First-principles data

At the r²SCAN+rVV10 level, KTh2N3 (P-3m1) shows a net moment of 0.00 μB/atom.
According to r²SCAN, AcPtGa (P-62m) has a net moment of 0.00 μB/atom.
According to r²SCAN+rVV10, Yb4AuGa3 (Im-3m) has a net moment of 0.00 μB/atom.
At the r²SCAN+rVV10 level, TlAlTe2 (I4/mcm) shows a net moment of 0.00 μB/atom.
According to r²SCAN, LaZrAs (I4/mmm) (remark: the magnetic order is undecided) has a net moment of 0.00 μB/atom.
At the r²SCAN+rVV10 level, KPt3Si (Pm-3m) shows a net moment of 0.00 μB/atom.
At the r²SCAN level, ZrAgAu (I4mm) (remark: the magnetic order is undecided) shows a net moment of 0.13 μB/atom.
According to r²SCAN, Ca2IrGaC6 (Pmmm) has a net moment of 0.00 μB/atom.
At the r²SCAN+rVV10 level, ThPt2 (I4/mmm) shows a net moment of 0.00 μB/atom.
According to r²SCAN, BiUO (P4/nmm) has a net moment of 0.00 μB/atom.
At the r²SCAN level, ThIr2Si2 (I4/mmm) shows a net moment of 0.00 μB/atom.
At the r²SCAN level, LaY2Cu3Si3 (P-6m2) shows a net moment of 0.00 μB/atom.